Formula  Space group  Functional  Remark  Formation energy [eV per atom]
CaCdGa3  I-4m2  HSE06 hybrid DFT  -  -0.35
Ni2CuIn2  P3m1  r2SCAN meta-GGA  -  -0.07
Cs2TlCl5  I4mm  TM  -  -1.53
AsAt3  R-3  GGA-PBEsol  doubtful: it includes the strain energy of another functional's geometry  -0.29